DFT results

Formula; Symmetry; Case; Functional; Remark; Result
3C-SiC; F-43m; Al on C's site, charge +3, 2 unpaired electrons, Al relaxed off the site, like an interstitial beside a vacancy, no free-carrier scattering; PBEsol (partly with r2SCAN force constants) + T-matrix and Boltzmann transport; "the same calculation in r2SCAN missed its lab check on dopants that give free carriers; the defect's scattering is probably a little low; leaves out scattering by the defect's spin or reorientation; may not be converged in the phonon mesh; from a small supercell, whose images affect the defect strongly"; "lattice thermal conductivity at 300 K (1e17 defects/cm³) 478 W/(m K); lattice thermal conductivity at 300 K (1e18 defects/cm³) 446 W/(m K); lattice thermal conductivity at 300 K (1e19 defects/cm³) 324 W/(m K); lattice thermal conductivity at 300 K (1e20 defects/cm³) 154 W/(m K)"
wurtzite AlN; P63mc; Re on Al's site, neutral, 1e20 defects/cm³, averaged over directions; r2SCAN + T-matrix and Boltzmann transport; this method missed its lab check; "lattice thermal conductivity at 300 K (with only the defect's mass change) 121 W/(m K); lattice thermal conductivity at 300 K (with only the defect's force-constant change) 202 W/(m K)"
alpha-alumina; -; tungsten on the aluminum site, q = +3, defect density 1×10²⁰ cm⁻³, without phonon-carrier scattering, orientational average; HSE06 (partly with r2SCAN force constants) + T-matrix and Boltzmann transport; "the same calculation in r2SCAN missed its lab check on dopants that give free carriers; the defect's scattering is probably a little low"; lattice thermal conductivity at 300 K (with only the defect's force-constant change) 29.1 W/(m K)
ZnInGaO4; R3m; N on O's site, ordered model, (3 Ga + 1 Zn)-coordinated O site, neutral, 1 unpaired electron, 1e20 defects/cm³, averaged over directions; HSE06 (partly with r2SCAN force constants) + T-matrix and Boltzmann transport; "the same calculation in r2SCAN missed its lab check; leaves out scattering by the defect's spin or reorientation; the real, disordered material conducts heat much less well"; "lattice thermal conductivity at 300 K (free paths limited by boundaries to 20 nm) 5.81 W/(m K); lattice thermal conductivity at 300 K (free paths limited by boundaries to 100 nm) 10.5 W/(m K); lattice thermal conductivity at 300 K (free paths limited by boundaries to 1000 nm) 17.9 W/(m K)"
diamond (carbon); -; nitrogen interstitial defect, q = +1, without phonon-carrier scattering; r2SCAN + T-matrix and Boltzmann transport; this method missed its lab check on dopants that give free carriers; "lattice thermal conductivity at 300 K (1e17 defects/cm³) 2310 W/(m K); lattice thermal conductivity at 300 K (1e18 defects/cm³) 2110 W/(m K); lattice thermal conductivity at 300 K (1e19 defects/cm³) 1360 W/(m K); lattice thermal conductivity at 300 K (1e20 defects/cm³) 473 W/(m K)"
alpha-Ga2O3; R-3c; Zn on Ga's site, charge -1, no free-carrier scattering, 1e20 defects/cm³; PBEsol (partly with r2SCAN force constants) + T-matrix and Boltzmann transport; "the same calculation in r2SCAN missed its lab check on dopants that give free carriers; the defect's scattering is probably a little low"; "lattice thermal conductivity at 300 K (perpendicular to c) 14.7 W/(m K); lattice thermal conductivity at 300 K (along c) 15.2 W/(m K)"